Computed values

compound; symmetry; system; theory; result
(H3O)SbF6; I213; -; r2SCAN+rVV10; "elastic constant (C11) 38.1 GPa; elastic constant (C12) 20.0 GPa; elastic constant (C44) 15.5 GPa"
Ca3Mn2Cu2As4; P-3m1; -; r2SCAN; magnetic moment 0.00 μB/atom
C14H9BrOS; P21; -; r2SCAN+rVV10; calculated band gap 3.30 eV
Cs3TcH8; I-42m; -; r2SCAN; "nearest neighbours (Tc–H) 1.68 Å; nearest neighbours (Cs–H) 2.95 Å"
CsScSnF6; P3; 119Sn Mössbauer spectroscopy; r2SCAN; "isomer shift against CaSnO3 or SnO2 (Sn) 3.87 mm/s; quadrupole splitting (Sn) 1.27 mm/s; field gradient Vzz (Sn) -15.3 ×10²¹ V/m²; field gradient's asymmetry (Sn) 0.00"
NiRhSn2; P-3m1; -; r2SCAN; "permittivity at 633 nm (ε1) -7.1; permittivity at 633 nm (ε2) 10"
Sc3Se4; Cmmm; -; r2SCAN; "shear modulus 45.5 GPa; Young's modulus 111 GPa; Poisson ratio 0.22; density 4.70 g/cm³; hydrostatic bulk modulus 65.4 GPa; universal anisotropy index 0.33"
scandium(I) chloride; R-3m; -; r2SCAN+rVV10; "width of hyperbolic range 0.19 eV; mean interband ε2 from 800 to 2500 nm 4.4"